Simulation summary

Within DFT-r2SCAN, Al4O16V7 (R-3m, #166) is found to have an enthalpy of formation of -2.84 eV/atom.
ordered Ta0.5Nb0.5O2 (P21, #4) was studied in DFT-r2SCAN, where its magnetic moment per atom equals 0.00 μB per atom.
Within DFT-r2SCAN, O4Sn2Th (I4/mmm, #139) is found to have a modulus of rigidity of 38 GPa and a modulus of elasticity of 92 GPa.
Mn2O8Sr3 (R-3m, #166) was studied in DFT-r2SCAN, where its B0 equals 91 GPa.
Within DFT-r2SCAN, La2SnTe2 (P4/nmm, #129) is found to have an atomic volume of 34.0 Å³ per atom.
GdBeGe (P63/mmc) was studied in DFT-r2SCAN, where its calculated bandgap equals 0.00 eV.
Within DFT-r2SCAN, B4C7Re2W7 (Pmm2, #25) is found to have a modulus of rigidity of 296 GPa and a modulus of elasticity of 709 GPa.
Within DFT-r2SCAN, cobalt diantimonide (P21/c, #14) (remark: the magnetic order is undecided) is found to have a max. atomic moment of 0.67 μ_B, a μ_0M_s of 0.03 T, a magnitude of the spin polarisation of the Fermi-level density of states of 17 % and an energy of the lowest non-ferromagnetic order relative to the ferromagnetic state of 3 meV per magnetic atom.
A (10-14) slab of C2TaZr (R-3m, #166) was studied in DFT-r2SCAN, where its ΔE_ads(CO) at the r²SCAN level equals -0.77 eV.
Within DFT-PBEsol, MoCrAl3Si (Pc) is found to have a modulus of rigidity of 65 GPa and a modulus of elasticity of 169 GPa.
Within DFT-HSE06, NaPS2Y2 (P-3m1, #164) is found to have a calculated bandgap of 1.44 eV.
Cs2S4Zn3 (Ibam, #72) was studied in DFT-r2SCAN, where its calculated bandgap equals 3.45 eV.
Within DFT-r2SCAN, the (103) surface of LiTa3Ru4 (I4/mmm) is found to have a workfunction of 3.81 eV.
AlCuSe8Zn6 (F-43m, #216) was studied in r²SCAN+rVV10, where its B0 equals 68 GPa.
A (111) slab of pyrochlore Ca2Ir2O7 was studied in RPBE, where its RPBE ΔE_ads(*O) equals 1.57 eV, its ΔE_OOH* (RPBE) equals 3.23 eV and its RPBE adsorption energy difference ΔE_O − ΔE_OOH equals -1.66 eV.
Cu2LiPS4 (Pmn21, #31) was studied in DFT-r2SCAN, where its magnetic moment per atom equals 0.00 μB per atom.
MoS2Se2Ta (P2/c, #13) was studied in DFT-r2SCAN, where its calculated bandgap equals 0.00 eV.
Ba2Ir2Mg (C2/m, #12) was studied in r²SCAN+rVV10, where its enthalpy of formation equals -0.04 eV/atom.
Within DFT-r2SCAN, Sc2HfFe5Co (P-3m1) is found to have a D_calc of 7.74 g/cm3, a formation energy with respect to competing phases of 3 meV atom⁻¹ and an atomisation energy per atom of 4.97 eV/atom.
Within DFT-r2SCAN, Na2Dy8Ge6O24(O2) (P-3) is found to have an enthalpy of formation of -2.81 eV/atom.
Within DFT-r2SCAN, O17Ti9 (Cmcm, #63) is found to have an elongation of the Wulff shape of 1.26, an equilibrium morphology flatness of 1.01, a largest {hkl} Wulff area fraction of 43 %, a Wulff-averaged surface energy of 0.80 J/m^2, an E_form (5 nm NP) of -3.214 eV/atom and a Wadell sphericity of the Wulff polyhedron of 0.86.
NaIn6Sb6 (R-3m) was studied in r²SCAN+rVV10, where its modulus of rigidity equals 19 GPa and its modulus of elasticity equals 49 GPa.
Within r²SCAN+rVV10, chalcopyrite copper aluminum disulfide is found to have a modulus of rigidity of 38 GPa and a modulus of elasticity of 100 GPa.
TiB31CN31 (R3m) was studied in DFT-HSE06, where its calculated bandgap equals 4.51 eV.